Calculated properties

With PBEsol, we obtain for ordered Hg<sub>0.5</sub>Zn<sub>0.5</sub>S (space group #156) a Debye temperature derived from elastic moduli of 226.3 K. With MACE-MPA-0+D3(BJ) (machine-learned potential), we obtain for Hf2SnSiO8 (space group I-4m2) a Debye temperature derived from elastic moduli of 413.7 K. With MACE-MPA-0 (machine-learned potential), we obtain for Ga<sub>3</sub>BNP<sub>3</sub> (space group #38) a Debye temperature derived from elastic moduli of 384.2 K. Calculations on SnGe<sub>2</sub>N<sub>4</sub> (space group #6) with PET-MAD-S 1.6 (machine-learned potential) yield a Debye temperature derived from elastic moduli of 450.9 K. Calculations on ordered Sn<sub>0.75</sub>Si<sub>0.25</sub> (space group #115) with MACE-MPA-0 (machine-learned potential) yield a Debye temperature derived from elastic moduli of 176.3 K. With SevenNet-0 (machine-learned potential), we obtain for YScNb2O8 (space group P2) a Debye temperature derived from elastic moduli of 411.7 K. With PET-MAD-S 1.6 (machine-learned potential), we obtain for the La-Th-Zn compound LaTh<sub>3</sub>Zn<sub>2</sub> (space group #42) a Debye temperature derived from elastic moduli of 154.6 K. Calculations on the titanium tin oxide TiSn<sub>3</sub>O<sub>8</sub> (space group #21) with MACE-MPA-0 (machine-learned potential) yield a Debye temperature derived from elastic moduli of 424.4 K.